compound	system	theory	remark	core-level C 1s binding-energy shift (relative to C bonded to 3 H and C in gaseous EtOH) [eV]
am-SiO2 with a surface OH concentration of 4.1 per nm²	C atom (in a molecule with no bond to the surface; bonded to 3 H and C) of intact adsorbed EtOH, at a coverage of 0.69/nm²	PBEsol ΔSCF on r2SCAN+rVV10 geometries	not checked against measurements; one small patch, and a learned potential made the glass; the surface is metastable, as it has a lower form	-0.53